1. cubic PtNi4Mn (F-43m): DFT (r2SCAN) plasma frequency 4.74 eV, vF,rms 3.31 ×10⁵ m/s, ρ0 × λ 9.41 ×10⁻¹⁶ Ω m², degree of spin polarization of the current 42 %
2. monoclinic Mn4CaSr6O13 (P21): r²SCAN+U splitting between the top valence band and the next same-spin band 0.06 eV
3. CuCdPu2O8 (Cmmm): DFT (r2SCAN) atomic volume 12.9 Å³ per atom
4. rhombohedral CrBiTe2 (R-3m): r²SCAN+rVV10 Cr-projected spin moment magnitude from a calculation with spin-orbit coupling 3.03 μ_B
5. tetragonal ScAgBa2O4 (P4/mmm): DFT (r2SCAN) G-modulus 35.9 GPa, modulus of elasticity 95.2 GPa, Poisson's ratio (μ) 0.33, mass per unit volume 5.71 g cm⁻³, hydrostatic bulk modulus 91.2 GPa, elastic anisotropy (universal index) 2.9
6. monoclinic C6H4AgNO2 (P21/c): r²SCAN+rVV10 E_hull 268 meV per atom, atomization energy per atom 5.17 eV per atom, mass per unit volume 2.78 g cm⁻³
7. rhombohedral Au2Pt (R-3m): DFT (r2SCAN) bare intraband plasma frequency ħω_p 7.00 eV, lowest of the three principal unscreened plasma energies 6.43 eV, lowest plasmon energy ħω_pl 22.88 eV, plasmonic figure of merit −ε′/ε″ at 633 nm 0.65, solar energy absorption of an opaque layer 30 %, daylight transmittance of a 10 nm film 27 %
8. tetragonal Mo5B2As (I4/mcm): DFT (r2SCAN) ratio of absorption cross-section to particle volume for a small sphere suspended in water at wavelengths of 400 to 700 nm 17 μm²/μm³, ratio of absorption cross-section to particle volume for a small sphere suspended in water at wavelengths of 700 to 1350 nm 2.8 μm²/μm³
9. orthorhombic CoAc2Si3 (Fmmm): DFT (r2SCAN) Vzz(Co) -9.39 ×10²¹ V/m², EFG asymmetry (Co) 0.79, magnitude of CQ(Co) 95.4 MHz, highest-frequency Co NQR line 19.1 MHz
10. monoclinic IrNbTi4 (C2/m): DFT (r2SCAN) electronic density of states at the Fermi level N(EF) 1.06 per eV per atom
11. trigonal NpLiCsBr6 (P-31c): r²SCAN+rVV10 shifted to the HSE06 gap optical absorption edge at 1 μm⁻¹ (direct transitions only) 3.25 eV, theoretical offset of the absorption onset above the band gap 0.01 eV, optical absorption edge at 10 μm⁻¹ (direct transitions only) 3.93 eV, α_dir(589 nm) 0.00 per μm, limiting efficiency of a 0.5-micrometre-thick solar cell based on the direct absorption spectrum 1.3 %
12. orthorhombic Zr7Hf (Immm): DFT (r2SCAN) elastic constant C44 43.3 GPa, elastic constant C55 36.7 GPa, elastic constant C66 44.7 GPa
13. triclinic Sn2NpLiCl8 (P-1): r²SCAN+U Li–Cl nearest-neighbor distance 2.46 Å, Sn–Cl nearest-neighbor distance 2.57 Å, Np–Cl nearest-neighbor distance 2.75 Å
14. Fr2Cd2O3 (C2/m): DFT (r2SCAN) effective mass of electrons along the crystallographic b axis 0.22 mₑ, electron effective mass me* at 16° from a 0.23 mₑ, electron mass 16° off the ab-plane normal 0.32 mₑ
15. monoclinic Sr2GeSe2S2 (P21/m): r²SCAN+rVV10 electron mass 3° off the c-axis 0.32 mₑ, effective mass of electrons along the crystallographic b axis 0.91 mₑ, conduction-band effective mass 3° off the bc-plane normal 8.0 mₑ
16. tetragonal Al2ZnPt3 (P4/mmm): DFT (r2SCAN) ⟨q_Bader⟩(Pt) -1.66 e, ⟨q_Bader⟩(Zn) 0.61 e, ⟨q_Bader⟩(Al) 2.19 e